First-principles data

GeSb2Te4, isolated sheet, -1% uniaxial strain along a shortest lattice vector by r2SCAN => conduction-band effective mass 0.19 m₀